Q: What does r²SCAN+rVV10 give for orthorhombic Tl4InI5 (space group Immm) (remark: doubtful)?
A: The harmonic mean of the directional hole effective masses is 0.468 mₑ.